Relaxed structures from a DFT study of the gas-phase protolysis Al(CH3CH(CH3)O)(CH3)2 + CH3C(O)OH → Al(CH3CH(CH3)O)(CH3C(O)O)(CH3) + CH4

They can include metastable forms and fragments. Learned potentials proposed many of the starting structures.

A free molecule (1 Al, 6 C, 13 H and 3 O atoms, singlet), relaxed in ωB97X-D3(BJ):
23
pbc="F F F"
Al 0.915 0.764 -0.613
C 2.114 2.128 -1.281
H 1.722 2.615 -2.19
H 3.102 1.705 -1.53
H 2.283 2.916 -0.528
C -0.413 -1.815 1.012
H -0.79 -2.597 1.689
H -1.247 -1.124 0.798
H -0.099 -2.293 0.072
C 0.752 -1.057 1.649
H 1.536 -1.793 1.91
C 0.328 -0.336 2.925
H 1.182 0.203 3.361
H -0.465 0.398 2.7
H -0.058 -1.046 3.675
O 1.33 -0.136 0.753
C -2.324 0.097 -2.383
H -2.982 0.974 -2.337
H -2.142 -0.214 -3.419
H -2.813 -0.735 -1.851
C -1.03 0.375 -1.688
O 0.044 -0.243 -1.992
O -0.945 1.215 -0.73

The reactants' complex (1 Al, 7 C, 17 H and 3 O atoms, singlet), relaxed in ωB97X-D3(BJ):
28
pbc="F F F"
Al 0.981 0.869 -0.299
C 1.969 -0.687 -1.085
H 2.239 -0.618 -2.154
H 2.933 -0.629 -0.547
H 1.617 -1.717 -0.883
C 1.695 2.644 -0.682
H 2.695 2.786 -0.237
H 1.797 2.83 -1.766
H 1.046 3.437 -0.273
C 0.129 -0.368 3.485
H -0.728 0.294 3.688
H 1.041 0.138 3.838
H -0.001 -1.301 4.058
C 0.231 -0.643 1.987
H 1.089 -1.329 1.822
C -1.028 -1.337 1.461
H -0.914 -1.608 0.398
H -1.895 -0.663 1.559
H -1.241 -2.265 2.017
O 0.453 0.57 1.314
C -2.668 0.175 -2.469
H -2.783 -0.289 -3.457
H -2.965 1.23 -2.483
H -3.313 -0.365 -1.757
C -1.26 0.048 -1.983
O -0.732 0.906 -1.271
O -0.646 -1.056 -2.341
H 0.26 -1.054 -1.938
